When Li<sub>3</sub>Sr<sub>2</sub>IrO<sub>6</sub> (space group P-1) is calculated with r2SCAN meta-GGA, the m*<sub>h</sub> (9° off [11−1]) is 11 m0 and the hole effective mass along [1−11] is 14 m0.

When C15H7FO2 (space group P-1) is calculated with r²SCAN+rVV10, the m<sub>h</sub>* along a is 4.3 m0 and the hole effective mass at 6 degrees from the crystallographic c direction is 24 m0.

We ran r2SCAN meta-GGA on NaZn<sub>3</sub>F<sub>7</sub> (space group C2/c) and found that its hole effective mass at 6 degrees from the crystallographic c direction is 0.88 m0, its hole eff. mass (6° from bc-plane normal) is 3.0 m0 and its hole eff. mass (b direction) is 4.5 m0.

We ran r²SCAN+U+rVV10 on Ge<sub>2</sub>VF<sub>8</sub> (space group P-1) and found that its m*<sub>h</sub> (17° off [110]) is 0.76 m0, its m*<sub>h</sub> (18° off [1−11]) is 2.4 m0 and its m*<sub>h</sub> (10° off [011]) is 7.3 m0.

We ran r2SCAN meta-GGA on Y2NpN4 (space group Pbam) and found that its hole eff. mass (b direction) is 4.4 m0 and its m<sub>h</sub>* along a is 4.6 m0.

When C20H14Br2O2 (space group P-1) is calculated with r²SCAN+rVV10, the m*<sub>h</sub> (10° off [111]) is 6.7 m0 and the m*<sub>h</sub> (2° off [1−11]) is 9.9 m0.

We ran r2SCAN meta-GGA on SrPd(PO<sub>4</sub>)<sub>2</sub> (space group P-3) and found that its m<sub>h</sub>* (ab plane) is 4.0 m0 and its hole eff. mass (c direction) is 2.6 m0.

When Rb<sub>3</sub>Mg<sub>2</sub>PuCl<sub>9</sub> (space group P-3m1) is calculated with r²SCAN+rVV10, the m<sub>h</sub>* (ab plane) is 32 m0.

When Ba<sub>2</sub>MgRe<sub>2</sub>N<sub>6</sub> (space group R-3m) is calculated with r2SCAN meta-GGA, the m<sub>h</sub>* (ab plane) is 1.1 m0 and the hole eff. mass (c direction) is 5.9 m0.

When IrP<sub>3</sub>O<sub>9</sub> (space group Cc) is calculated with r2SCAN meta-GGA, the hole eff. mass (9° from bc-plane normal) is 4.0 m0 and the hole effective mass at 9 degrees from the crystallographic c direction is 21 m0.

We ran r²SCAN+U on MnMoO4 (space group Cmcm) and found that its hole eff. mass (b direction) is 2.7 m0, its m<sub>h</sub>* along a is 3.1 m0 and its hole eff. mass (c direction) is 3.4 m0.

When RbRuBrCl<sub>6</sub> (space group P1) is calculated with r²SCAN+rVV10, the m*<sub>h</sub> (9° off [01−1]) is 0.95 m0 and the effective hole mass along a direction 20° from the a axis is 2.6 m0.

When PbCoF<sub>4</sub> (space group I4<sub>1</sub>/a) is calculated with r²SCAN+U, the m<sub>h</sub>* (ab plane) is 2.4 m0 and the hole eff. mass (c direction) is 8.6 m0.

When Ba<sub>2</sub>Si<sub>2</sub>Te<sub>5</sub> (space group Pna2<sub>1</sub>) is calculated with r²SCAN+rVV10, the hole eff. mass (c direction) is 1.1 m0, the hole eff. mass (b direction) is 1.3 m0 and the m<sub>h</sub>* along a is 3.7 m0.

When RbBe<sub>2</sub>AsH<sub>2</sub> (space group Cmcm) is calculated with r2SCAN meta-GGA, the m<sub>h</sub>* along a is 0.55 m0, the hole eff. mass (c direction) is 1.7 m0 and the hole eff. mass (b direction) is 2.8 m0.

When CdC4O4·2H2O (space group P21/c) is calculated with r²SCAN+rVV10, the effective hole mass along a direction 5° from the a axis is 1.7 m0, the hole eff. mass (b direction) is 2.5 m0 and the hole effective mass m<sub>h</sub>* at 5° from the (001) normal is 14 m0.

When Nd<sub>2</sub>GeCl<sub>2</sub> (space group P-3m1) is calculated with r²SCAN+rVV10, the m<sub>h</sub>* (ab plane) is 0.71 m0 and the hole eff. mass (c direction) is 10 m0.

When Li<sub>2</sub>FeO<sub>3</sub> (space group C2/m) is calculated with r²SCAN+U, the m*<sub>h</sub> (10° off [10−1]) is 1.8 m0, the hole eff. mass (b direction) is 11 m0 and the m*<sub>h</sub> (10° off [101]) is 12 m0.

We ran r²SCAN+U on PbMo(BO<sub>3</sub>)<sub>2</sub> (space group R-3) and found that its m<sub>h</sub>* (ab plane) is 1.4 m0 and its hole eff. mass (c direction) is 5.9 m0.

We ran r²SCAN+rVV10 on ordered SrSe<sub>0.75</sub>S<sub>0.25</sub> (space group P4/mmm) and found that its m<sub>h</sub>* (ab plane) is 0.67 m0 and its hole eff. mass (c direction) is 1.6 m0.

We ran r²SCAN+rVV10 on C<sub>10</sub>H<sub>6</sub>AgNO<sub>2</sub> (space group P-1) and found that its hole eff. mass (b direction) is 2.9 m0.

We ran r2SCAN meta-GGA on Al2GeSe (space group I-42d) and found that its m<sub>h</sub>* (ab plane) is 0.49 m0 and its hole eff. mass (c direction) is 0.76 m0.

We ran r2SCAN meta-GGA on AgBSe<sub>2</sub> (space group P2<sub>1</sub>) and found that its hole eff. mass (b direction) is 0.29 m0, its effective hole mass along a direction 5° from the a axis is 0.90 m0 and its hole effective mass m<sub>h</sub>* at 5° from the (001) normal is 4.5 m0.

When Li<sub>4</sub>CrW<sub>2</sub>SbO<sub>12</sub> (space group P1) is calculated with r²SCAN+U, the hole eff. mass (6° from bc-plane normal) is 2.0 m0 and the hole effective mass at 6° from the b axis is 5.8 m0.

When C<sub>4</sub>H<sub>10</sub>N<sub>3</sub>O<sub>5</sub>P (space group P-1) is calculated with r²SCAN+rVV10, the m*<sub>h</sub> (9° off [110]) is 13 m0.

When Tl<sub>2</sub>VBr<sub>2</sub>Cl<sub>4</sub> (space group C2/m) is calculated with r²SCAN+U+rVV10, the hole eff. mass (16° from bc-plane normal) is 0.52 m0, the hole effective mass at 16 degrees from the crystallographic c direction is 1.4 m0 and the hole eff. mass (b direction) is 2.9 m0.

We ran r²SCAN+rVV10 on C<sub>13</sub>H<sub>12</sub>Cl<sub>2</sub>O<sub>6</sub>Zn (space group P-1) and found that its m*<sub>h</sub> (19° off [1−11]) is 21 m0 and its m*<sub>h</sub> (20° off [110]) is 37 m0.

We ran r²SCAN+rVV10 on C<sub>13</sub>H<sub>18</sub>BF<sub>4</sub>NO<sub>2</sub> (space group P2<sub>1</sub>) and found that its hole eff. mass (b direction) is 5.5 m0 and its m<sub>h</sub>* along a is 9.3 m0.

We ran r2SCAN meta-GGA on K<sub>3</sub>TlBe<sub>2</sub>F<sub>8</sub> (space group P-3m1) and found that its m<sub>h</sub>* (ab plane) is 12 m0.

When ZnAl<sub>2</sub>SiO<sub>6</sub> (space group C2/c) is calculated with r2SCAN meta-GGA, the effective hole mass along a direction 9° from the a axis is 1.9 m0, the hole eff. mass (b direction) is 5.1 m0 and the hole effective mass m<sub>h</sub>* at 9° from the (001) normal is 5.5 m0.

When C<sub>3</sub>H<sub>12</sub>BN (trimethylamine borane) (space group P2<sub>1</sub>/c) is calculated with r²SCAN+rVV10, the hole eff. mass (c direction) is 6.5 m0 and the hole eff. mass (b direction) is 13 m0.

When RbInICl (space group R3m) is calculated with r²SCAN+rVV10, the m<sub>h</sub>* (ab plane) is 4.2 m0 and the hole eff. mass (c direction) is 0.78 m0.